DFT results

Task: estimate the r2SCAN result for the (105) surface of TbTa2Os2 [I4/mmm].
Answer: E_vac − EF 3.53 eV

Q: What does r2SCAN give for the (11-2) surface plane of Mn2In2Ge [P-3m1]?
A: The E_vac − EF is 4.24 eV.

Task: estimate the r2SCAN result for the (311) surface plane of ScTi2N2 [C2/m].
Answer: E_vac − EF 3.34 eV

Q: What does r2SCAN+rVV10 give for the (211) surface of Hf2TcPd [Fm-3m]?
A: The E_vac − EF is 3.81 eV.

Q: What does r2SCAN give for the (221) surface plane of B2 iron monosilicide (nonmagnetic calculation)?
A: The E_vac − EF is 4.68 eV.

Q: What does r2SCAN give for the (310) surface of Co5SiB2 [I4/mcm]?
A: The E_vac − EF is 4.76 eV.

Task: estimate the PBEsol result for the (10-11) surface plane of La3Ir2 [R-3].
Answer: E_vac − EF 2.87 eV

Task: estimate the r2SCAN result for the (11-22) surface plane of Nb2Co3Ga [P6_3/mmc].
Answer: E_vac − EF 4.31 eV

Task: estimate the r2SCAN result for the (51-1) surface plane of Fe8Co2Si [C2/m].
Answer: E_vac − EF 4.81 eV

Q: What does r2SCAN give for the (110) surface plane of PdAu3 [I4/mmm]?
A: The E_vac − EF is 4.99 eV.

Task: estimate the r2SCAN result for the (11-20) surface plane of Lu2MgNi9 [R3m].
Answer: E_vac − EF 4.10 eV

Q: What does r2SCAN give for the (011) surface plane of Y2Pd4Zn3 [Cmce]?
A: The E_vac − EF is 4.00 eV.